DFT results

At the HSE06 hybrid DFT level, Cd3IrO6 [#206] shows a calculated smallest direct gap of 1.67 eV.
According to r2SCAN meta-GGA, FeGaB [#65] has a maximum local moment m_max of 1.75 Bohr magnetons, a magnetic polarization J of 0.00 T, an abs((N_↑ − N_↓)/(N_↑ + N_↓)) at EF of 0.00 % and an E(lowest non-FM order) − E(FM) of -25 meV per magnetic atom.